First-principles data

interstitial O near the Al<sub>2</sub>O<sub>3</sub>/Ga-terminated GaAs(001) interface, 2.4 Å into the GaAs from interface 2, the lower cation-terminated (001) face of GaAs against Al2O3, bonded to 1 As + 1 Ga at charge 0, bonded to 4 Ga at charge -2; hybrid DFT (HSE06) (remark: one site in one model; a metastable level; its depth differs with its charge; this method missed its lab check); (-1/-2) charge transition level above the VBM of GaAs: 0.15 eV; (-1/-2) charge transition level below the CBM of GaAs: 1.10 eV; (-1/-2) charge transition level above the a-Al<sub>2</sub>O<sub>3</sub> VBM: 2.92 eV; energy from the -1/-2 transition level up to the amorphous Al<sub>2</sub>O<sub>3</sub> CBM: 2.51 eV
a Ga vacancy near the interface of HfO2 on GaAs(110), 3.3 Å into the GaAs from interface 2, the lower (110) face of GaAs against HfO2, at a site bonded to 4 As; HISS (remark: one site in one model; a metastable level in HSE06; the defect moves or rebonds away from this site; the same calculation in HSE06 missed its lab check); (+1/0) charge transition level above the VBM of GaAs: 1.03 eV
interstitial H near the interface of pseudomorphic In0.5Ga0.5P on GaAs(001), 4.2 Å into the GaAs from interface 1, bonded to 1 As + 1 Ga at charge +1, bonded to 1 Ga at charge -1; HISS (remark: one site in one model; its depth differs with its charge; the same calculation in HSE06 missed its lab check); (+1/-1) charge transition level above the VBM of GaAs: 1.03 eV